Simulation summary

DFT (r2SCAN) predicts that the (10-10) surface of BiNiTeO6 (space group P-31c) (ending in Ni (out of NiTe) over 2 O, 2 O, Te (out of NiTe) and Bi2O4, from the bulk band edges) has an electron affinity of 5.93 eV. r2SCAN on a learned potential's paths predicts that nickel interstitial migration in ordered NiGe0.125Si0.875 (space group #2) (path: the easiest) has a migration barrier of 2.13 eV. DFT (r2SCAN) gives the (001) facet of scheelite LaNbO4 (outermost layer 2 O, subsurface LaNb, from the bulk band edges) an electron affinity of 2.66 eV. r2SCAN with HSE06 band edges predicts that carbon on the oxygen site (CO) in W2O3(PO4)2 (space group #62) (Wyckoff site 4c, atomic coordinates 0.33, 0.25, 0.52) has a transition level above valence band (+2/+1) of 2.54 eV, a transition level below conduction band (+2/+1) of 1.42 eV, a transition level above valence band (+1/0) of 3.09 eV and a transition level below conduction band (+1/0) of 0.87 eV. hybrid DFT (HSE06) predicts that the (001) facet of CaCuP4O12 (space group #15) (outermost layer 2 O, subsurface O, from the bulk band edges) has an ionization energy of 9.90 eV. DFT (r2SCAN) gives a neutral vacant zinc site (VZn) in ZnAl2O4 spinel (space group #227) (μ_Zn at the Zn-rich limit) a defect formation energy of 7.34 eV. DFT (r2SCAN) predicts that a neutral vacant selenium site (VSe) in Sr3SeF3 (space group #148) (μ_Se at the Se-rich limit) has a defect formation energy of 5.03 eV. r2SCAN+U predicts that a disordered solid solution of Ti0.5V0.5O2 (space group #62) has an energy of formation of -2.81 eV/atom. r2SCAN with HSE06 band edges predicts that O vacancy in MgPt3O6 (space group Cmmm) (site 8p at 0.21 0.37 0) has a transition level above valence band (0/-1) of 0.54 eV and a transition level below conduction band (0/-1) of 0.79 eV. DFT (r2SCAN) predicts that the (110) facet of rocksalt TmN (outermost layer TmN, subsurface TmN) has a surface energy of 2.68 J/m2. r2SCAN+rVV10 predicts that the (111) facet of K2PtBr4 (space group #123) (outermost layer Br, subsurface K2PtBr2, from the bulk band edges) has an ionization energy of 5.84 eV. r2SCAN with HSE06 band edges gives P on Ge's site in GeSi3 (space group P-4m2) (in the growth that favours it most) (remark: further charges may be stable) a formation energy with Fermi level at valence band top (charge +1) of -0.21 eV and a formation energy with Fermi level at valence band top (charge 0) of 0.69 eV. DFT (r2SCAN) predicts that the (110) facet of Th2Pd2In (space group #127) (outermost layer Th, subsurface 2 In and, on the other side, outermost layer Pd, subsurface Th2Pd2) has a mean surface energy of 1.38 J/m² and a mean tensile surface stress averaged over directions of 1.4 N/m. DFT (r2SCAN) predicts that SrAu2(SO4)4 (space group C2/c) has an energy above hull of 0.0 meV/atom, a cohesive energy of 4.23 eV/atom, a density of 3.90 g/cm³ and a formation energy with spin-orbit coupling of -1.372 eV/atom. r2SCAN+rVV10 gives the (010) facet of C16H17ClO2Sn (space group #9) (outermost layer H, subsurface H (out of HC), C2Cl (out of HC4Cl), H (out of H2C), C (out of HC2), HC, HC, HC (out of HC2), HC (out of H2C), O, H, HC2 (out of HC4Cl), H3C, C (out of HC), H and Sn) a surface energy of 0.12 J/m2. DFT (r2SCAN) gives the (001) facet of RuAl6 (space group #63) (outermost layer half a plane of Al, subsurface Al) a surface energy of 1.38 J/m2. DFT (r2SCAN) gives the (211) surface of cubic SrVO3 (space group Pm-3m) (ending in half a plane of O over SrVO) a surface energy of 1.02 J/m2. DFT (r2SCAN) gives the (100) facet of SrIn4 (space group #12) (outermost layer SrIn, subsurface In) a work function of 3.25 eV. r2SCAN with HSE06 band edges predicts that Ge vacancy in Ge2ON2 (space group Cmc21) (in equilibrium with the phases into which the crystal would decompose) (remark: further charges may be stable) has a formation energy with Fermi level in mid gap of 6.80 eV. r2SCAN with HSE06 band edges gives an aluminum-on-copper antisite defect (AlCu) in CuAlTeSe (space group #9) (at the allowed chemical potentials that minimize its formation energy) (remark: further charges may be stable) a formation energy with Fermi level in mid gap of 2.12 eV. r2SCAN+rVV10 with HSE06 band edges gives Se on I's site in alpha-BeI2 (space group Ibam) a zero phonon line (electron capture at charge 0) of 3.05 eV, a relaxation energy (electron capture at charge 0) of 0.58 eV, a mean phonon energy (electron capture at charge 0) of 44 meV, a classical barrier to nonradiative capture (electron capture at charge 0) of 2.66 eV, an emission peak if radiative (electron capture at charge 0) of 2.48 eV and an emission width at 300 K (electron capture at charge 0) of 0.45 eV. hybrid DFT (HSE06) predicts that the (001) facet of CuAu-I ordered In0.5Ga0.5As (outermost layer half a plane of Ga, subsurface As, from the bulk band edges) has an ionization energy of 5.00 eV. r2SCAN with HSE06 band edges gives the hydrogen interstitial (H(i)) in bixbyite In2O3 (space group #206) (at the allowed chemical potentials that minimize its formation energy) a formation energy with Fermi level at valence band top (charge +1) of -1.80 eV and a formation energy with Fermi level at valence band top (charge 0) of 0.77 eV. hybrid DFT (HSE06) gives the (010) surface of Ca3In2P4 (space group Pnnm) (ending in Ca over P, from the bulk band edges) an ionization energy of 3.38 eV. DFT (r2SCAN) predicts that the (0001) facet of Ba3ZnO4 (space group #167) (outermost layer half a plane of O, subsurface Ba3ZnO3) has a surface energy of 0.46 J/m2. DFT (r2SCAN) gives the (010) surface of La2MgPt2Zn3 (space group Cm) (ending in La2MgPt2Zn3 over La2MgPt2Zn3) a tensile surface stress averaged over directions of 1.1 N/m. DFT (r2SCAN) gives the (001) facet of Ru2Al3 (space group #139) (outermost layer Al, subsurface Ru) an outer atoms move out from slab middle (Al) of -0.07 Å. DFT (r2SCAN) gives a disordered solid solution of GdSc0.25Al0.75O3 (space group #62) a mean sizes of spin moments in atomic spheres (Gd) of 6.86 μB. DFT (r2SCAN) gives the (001) facet of Sc3Se (space group #63) (outermost layer half a plane of ScSe, subsurface Sc) a surface energy of 1.17 J/m2. hybrid DFT (HSE06) gives a pair made of a vacant germanium site and silicon on the germanium site (VGe–SiGe) in rutile GeO2 (remark: Si_Ge–v_Ge(-4) may not be converged; Si_Ge–v_Ge can rearrange into a lower defect; v_Ge(-4) may not be converged; v_Ge can rearrange into a lower defect) a binding energy (positive if they attract) (Si_Ge(0) + v_Ge(-4) → Si_Ge–v_Ge(-4)) of 0.22 eV. r2SCAN with HSE06 band edges gives As vacancy in α-BaZn2As2 (space group Pnma) (site 4c at 0.35 0.25 0.04) (remark: further charges may be stable) a unpaired electrons (charge +1) of 0.00, a unpaired electrons (charge -1) of 0.00 and a unpaired electrons (charge -2) of 1. DFT (r2SCAN) gives the (10-14) facet of LaAu3F12 (space group #167) (outermost layer F (out of AuF2), subsurface F, AuF (out of AuF2) and F) an outer atoms move out from slab middle (F) of -1.12 Å.